Computed values

Calculations on Si₃GeP₄Br₄ in C2 with LDA (remark: doubtful: it relaxed to a cell whose proportions differ from the given one's by over 8%) yield a volume of 24.2 A^3/atom.

Calculations on the point defect P_O (site 3 of 4) in ZnSiO₃ in Imm2 (on 1 of 30 sublattice sites) with BLYP (remark: doubtful) yield a calculated max. energy gap near EF of 0.673 eV.

Calculations on SnPtS₂Se₂ in Pm with LDA (remark: doubtful: it relaxed to a cell whose proportions differ from the given one's by over 8%) yield a volume of 20.4 A^3/atom.

With LDA, we obtain for a sheet of SnGeBi3SbSe8 an alloy formation energy referenced to the corresponding SnGeBi₄Se₈ and SnGeSb₄Se₈ sheets of -0.590 meV per atom.

With PBEsol, we obtain for a (110) slab of scandium gallium aluminum nitride ScGaAlN₃ in I4mm (4.3 Å thin film) an electron affinity χ of 2.88 eV.

Calculations on a (100) slab of lithium nickel palladium arsenide Li₄NiPdAs₄ in C2/m (12.6 Å thin film) with PW91 (remark: doubtful: it includes the strain energy of another functional's geometry) yield a surface energy of 0.28 J/m^2.

Calculations on the (10-11) intermetallic W₆Cr₇ surface in R-3m (4.1 Å thin film) with r2SCAN (remark: doubtful) yield a calculated Eg of 0.00 eV.

With PBEsol, we obtain for the lithium silver bromide LiAg₂Br₃ in Cmmm a heat of formation of -0.80 eV/atom.

With EAM (force field), we obtain for the (100) θ-Al₂Cu surface in I4/mcm (15.2 Å thin film) a surface energy of 1.31 J/m^2.

Calculations on the aluminum niobium nitride Al₃Nb₃N₈ in P-6 with SevenNet-l3i5 (machine-learned potential) yield a volume of 14.4 A^3/atom.

Calculations on MgCdZnO3 in P3m1 with PBE (remark: doubtful) yield a direction-averaged hole mass mh (harmonic mean) of 1.115 m0.

With r2SCAN, we obtain for Zr substituting for Ti (site 3 of 3) in VTi3Si4 in Pmmm (1 in 12) a mean density of states in a window of roughly ±0.4 eV centred on EF of 0.576 states/eV per atom.

With LDA, we obtain for a (100) slab of calcium copper silicide CaCu₂Si₂ in I4/mmm (4.1 Å thin film) a work function of 4.00 eV.

Calculations on Au substituting for Zn in ZnN2O6 in Pa-3 (1 in 4) with PBEsol yield a ΔE_sub of 4.00 eV.

With PW91, we obtain for LaBiScAlO₆ in I-4 (remark: doubtful: it includes the strain energy of another functional's geometry) an excess enthalpy over a mechanical mixture of I4/m La₂ScAlO₆ and I4/m Bi₂ScAlO₆ of -1.986 meV per atom.

With LDA, we obtain for the (010) surface of W5Mo in Cmmm (9.0 Å film) a work function of 4.78 eV.